According to r2SCAN, IrMgSrZn [#160] has a size of the Mg NMR quadrupolar coupling CQ of 11.6 MHz, a highest-frequency Mg NQR line of 3.49 MHz, a Vzz at the Zn nucleus of 8.49 ×10²¹ V/m², a zinc electric field gradient (EFG) asymmetry parameter of 0.00, a size of the Zn NMR quadrupolar coupling CQ of 25.0 MHz and a highest-frequency Zn NQR line of 7.51 MHz.
At the r²SCAN+rVV10 level, C₂₃H₃₄O₃ [#1] shows an elastic constant C11 of 18.2 GPa, an elastic constant C12 of 10.2 GPa, an elastic constant C13 of 14.2 GPa, an elastic constant C22 of 23.2 GPa, an elastic constant C23 of 11.8 GPa and an elastic constant C33 of 22.7 GPa.
According to r2SCAN, Ga₃LaPd [#63] has a lightness (L*) of 76, an a* of 1, a CIELAB yellow-blue coordinate b* of 4 and a chroma (C*ab) of 4.
At the r2SCAN level, AuHf₄Ir [#123] shows an average Bader charge of Hf of 0.85 e, an average Bader charge of Ir of -1.91 e and an average Bader charge of Au of -1.48 e.
At the r2SCAN level, C₉H₁₃Cl₂NO₂ [#4] shows a r2SCAN gap without SOC of 3.59 eV.
At the HSE06 level, RbCdZrF7 [Cmcm] shows a computed smallest direct gap of 7.54 eV and a computed band-gap energy (incl. SOC) of 7.53 eV.
According to r²SCAN+U, BNiO₃ [#167] has an interband part of Im ε(ω) at a photon energy of 3 eV of 2.7 and an interband part of Im ε(ω) at a photon energy of 5 eV of 1.7.
At the r²SCAN+rVV10 level, Br₁₂CaCd₃Rb₄ [#229] shows a cadmium electric field gradient (EFG) asymmetry parameter of 0.00.